DFT results

formula & method & remark & E$_{segr}$ vs the same defect in bulk CuAl$_2$ (<0 = bound) [eV] \\
\hline
diffusion of the Al vacancy along the (211) twin boundary in θ-CuAl2 & PBEsol & not checked against measurements & -0.64 \\